At the DFT (r2SCAN) level, orthorhombic ScZrGa3 (Cmcm) shows a unscreened plasma energy of free electrons of 4.22 eV, a least unscreened plasma energy over polarisations of 2.86 eV, a lowest plasmon of 15.73 eV, a sunlight absorbed by an opaque piece of 46 %, a daylight through a 10 nm film of 24 % and a width of hyperbolic range of 0.00 eV.
At the DFT (r2SCAN) level, C14 Laves phase TbRe2 shows a unscreened plasma energy of free electrons of 3.96 eV, a least unscreened plasma energy over polarisations of 3.81 eV, a plasmonic quality −ε1/ε2 at 633 nm of 0.25, a sunlight absorbed by an opaque piece of 36 %, a daylight through a 10 nm film of 17 % and a mean interband ε2 from 800 to 2500 nm of 58.
According to DFT (r2SCAN), tetragonal WMoB2 (I4_1md) has a unscreened plasma energy of free electrons of 5.65 eV, a least unscreened plasma energy over polarisations of 4.80 eV, a plasmonic quality −ε1/ε2 at 633 nm of 0.11, a sunlight absorbed by an opaque piece of 34 %, a daylight through a 10 nm film of 15 % and a width of hyperbolic range of 0.00 eV.
At the DFT (r2SCAN) level, orthorhombic TaMo2Si6 (C222) shows a unscreened plasma energy of free electrons of 2.65 eV, a least unscreened plasma energy over polarisations of 2.00 eV, a lowest plasmon of 21.60 eV, a sunlight absorbed by an opaque piece of 51 %, a daylight through a 10 nm film of 17 % and a width of hyperbolic range of 0.00 eV.
According to DFT (r2SCAN), orthorhombic Sr3MgIn2 (Cmmm) has a unscreened plasma energy of free electrons of 4.75 eV, a least unscreened plasma energy over polarisations of 4.52 eV, a lowest plasmon of 9.91 eV, a plasmonic quality −ε1/ε2 at 633 nm of 0.45, a sunlight absorbed by an opaque piece of 37 % and a daylight through a 10 nm film of 34 %.
According to DFT (r2SCAN), orthorhombic CaIrGa2Al2 (Pmma) has a unscreened plasma energy of free electrons of 3.82 eV, a least unscreened plasma energy over polarisations of 3.23 eV, a lowest plasmon of 14.94 eV, a sunlight absorbed by an opaque piece of 47 %, a daylight through a 10 nm film of 15 % and a width of hyperbolic range of 0.00 eV.
According to DFT (r2SCAN), monoclinic Mg2Ag2Au3 (C2/m) has a unscreened plasma energy of free electrons of 6.93 eV, a least unscreened plasma energy over polarisations of 6.30 eV, a plasmonic quality −ε1/ε2 at 633 nm of 1.9, a sunlight absorbed by an opaque piece of 21 %, a daylight through a 10 nm film of 36 % and a width of hyperbolic range of 0.00 eV.
According to DFT (r2SCAN), hexagonal MgIr3B (P-62m) has a unscreened plasma energy of free electrons of 3.97 eV, a least unscreened plasma energy over polarisations of 2.11 eV, a lowest plasmon of 16.91 eV, a sunlight absorbed by an opaque piece of 38 %, a daylight through a 10 nm film of 17 % and a width of hyperbolic range of 0.00 eV.